Calculated properties

## *CCHCHCHO → *CCHCCHO + *H over Mo(321)
rev-vdW-DF2 results
remark: not checked against measurements
ΔE_r (each adsorbed species calculated separately): -0.45 eV

## reaction SiH2Cl2* → SiHCl2* + H* on Si-terminated ZrSi2(021) (axes c < a < b)
rev-vdW-DF2 results
length of the breaking Si-H bond in the transition state: 1.63 angstrom
absolute value of the transition-state imaginary frequency, frozen slab: 91 cm^-1
net atomic Bader charges summed over the adsorbate in the transition state: -0.30 e
ZPE(TS) − ZPE(reactant state): -0.04 eV